Simulation summary

According to PBEsol+DMFT at 600 K with a fixed double counting, paramagnetic, Mn₃PdGa₈ (P4/mmm) (double counting: fixed, bands: pbesol, kelvin: 600) has a paramagnetic DMFT band gap of 0.0 eV, a largest persistent on-site moment along one axis in the paramagnetic DMFT solution of 2.17 μ_B and a largest unscreened (instantaneous) local moment along one axis within DMFT of 2.69 μ_B.